At the RPBE//rev-vdW-DF2 level, cleavage of the ring–SiI bond in cyclo[C(CH₃)(SiI)CHCHCHCH]*, giving (MeCp)* and SiI*, on the (210) face of HfSi terminated by Si (axes b < c < a) (remark: not checked against measurements) shows a ΔEr (each adsorbed species calculated separately) of -0.35 eV.